First-principles data

With HSE06 ΔSCF on r²SCAN+rVV10 geometries, we obtain for a C atom (in C4F5; bonded to 2 F and 2 C) of reacted hexafluorobutadiene (split into C5H3F5 (with CH3 from the slab, with no bond to the surface) and F (on Si)) on amorphous SiO2 with 4.1 Si-CH3 per nm² (coverage 0.69 per nm²) (remark: not checked against measurements; one small patch, and a learned potential made the glass; other products may be lower) a C 1s core-level shift (CLS) from the line of C with bonds to 2 F and to C in gas-phase C4F6 of -0.55 eV.